DFT results

r2SCAN predicts that LuAl₂₆B₅₄ (lutetium aluminum boride) in P6/mmm, no. 191 has a net magnetic moment μ of 0.00 μB/atom.
r2SCAN predicts that Mn₈SnC₄ (manganese tin carbide) in I4/m, no. 87 has a net magnetic moment μ of 1.61 μB/atom.
r²SCAN+rVV10 gives LiNdSe2 in R-3m (remark: 4f moments left out) a net magnetic moment μ of 0.00 μB/atom.
r2SCAN predicts that KLiAl₂Si₂ (potassium lithium aluminum silicide) in P4/nmm, no. 129 has a net magnetic moment μ of 0.00 μB/atom.
r²SCAN+rVV10 gives Cs₂PtTe₂S in P1̄, no. 2 a net magnetic moment μ of 0.00 μB/atom.
r2SCAN predicts that the Th-Au-In compound Th₁₆Au₁₇In₁₅ in I4̄3m, no. 217 has a net magnetic moment μ of 0.00 μB/atom.
r²SCAN+rVV10 predicts that LaReO₄(CO₃) in Iba2, no. 45 has a net magnetic moment μ of 0.00 μB/atom.
r2SCAN gives Zr₂Ti₃N₆ (zirconium titanium nitride) in P1̄, no. 2 a net magnetic moment μ of 0.00 μB/atom.
r²SCAN+rVV10 gives Cs₇SiAs₇SeS₁₄ in P1, no. 1 a net magnetic moment μ of 0.00 μB/atom.
HSEsol gives Cu₆Cd₆Al₅GeS₁₈ in Pm, no. 6 a net magnetic moment μ of 0.00 μB/atom.
r2SCAN predicts that TaAl₂Si (tantalum aluminum silicide) in I4/mmm, no. 139 has a net magnetic moment μ of 0.00 μB/atom.
rev-vdW-DF2 predicts that ScOI in Pmmn, no. 59 has a net magnetic moment μ of 0.00 μB/atom.
r2SCAN predicts that Cs2BeTi3O8 in Pc has a net magnetic moment μ of 0.00 μB/atom.
r²SCAN+rVV10 predicts that Cs₂MnAl(CN)₆ in Fm3̄m, no. 225 has a net magnetic moment μ of 0.00 μB/atom.
r²SCAN+rVV10 gives Nb₁₈Sb₁₁Te₃₁ in P3m1, no. 156 a net magnetic moment μ of 0.00 μB/atom.
r2SCAN predicts that Ta16CuS4 in P-42m has a net magnetic moment μ of 0.00 μB/atom.